Crystal; Space group; System; Functional; Remark; Result
HfVO4; No. 12; -; r2SCAN+U; the magnetic order is undecided; net magnetic moment μ 0.17 Bohr magnetons per atom
Nb2Mn4Ga3C3; No. 63; double counting: fixed, bands: r2scan, kelvin: 600; r2SCAN+DMFT at 600 K with a fixed double counting; -; smaller of the magnetic-ion shares of the valence and conduction band edge states in DMFT, taken as 0 when no gap exists or a wide band sets it 0.00 %
La2SiO4; No. 63; -; r2SCAN; -; net magnetic moment μ 0.00 Bohr magnetons per atom
lithium scandate (LiScO2); No. 141; -; AFQMC on cohesion (against r2SCAN); -; cohesive energy correction ΔE_coh from AFQMC -0.04 eV per atom
Sn5C; No. 166; -; r2SCAN; -; formation energy per atom 0.29 eV per atom
ScS2; No. 13; -; r2SCAN+rVV10; -; cell volume per atom 21.8 Å³ per atom
NaTlMgTiNbTe5; No. 6; double counting: fixed, bands: pbesol, kelvin: 600; PBEsol+DMFT at 600 K with a fixed double counting, paramagnetic; -; "DMFT spectral gap in the paramagnetic state 0.0 eV; m*/m_band (DMFT) 1.89; coefficient of the T-linear electronic heat capacity per formula unit in DMFT 26.0 mJ/(mol K²); largest long-lived local moment along one axis in paramagnetic DMFT 0.93 μB; maximum DMFT instantaneous local moment √⟨m_z²⟩ 1.80 μB"
ScMg2Si2; P4/mbm; -; r2SCAN; -; "density 2.55 g cm⁻³; energy above the convex hull of competing phases 260 meV per atom; cohesive energy 3.57 eV per atom; D(E_F) 0.42 per eV per atom"
Sr4ON2; Cmc21; -; r2SCAN; -; net magnetic moment μ 0.00 Bohr magnetons per atom
HgBeSe2; No. 29; -; r2SCAN+rVV10; -; net magnetic moment μ 0.00 Bohr magnetons per atom
lithium pertechnetate (LiTcO4); No. 63; -; r2SCAN; -; bulk elastic modulus 29 GPa
BaNi2N2(114) surface; No. 140; -; r2SCAN; -; work function φ 2.30 eV
KLi3ThO4; No. 62; -; r2SCAN; -; "density 4.79 g cm⁻³; cohesive energy 5.07 eV per atom"
Cr2GeN(010) surface; No. 63; -; r2SCAN; -; work function φ 4.17 eV
Ge3Te2Se(10-10) surface; No. 164; -; r2SCAN+rVV10; -; E_surf 0.40 J m⁻²
titanium(IV) carbonate (Ti(CO3)2); No. 14; -; r2SCAN+rVV10; -; cell volume per atom 10.6 Å³ per atom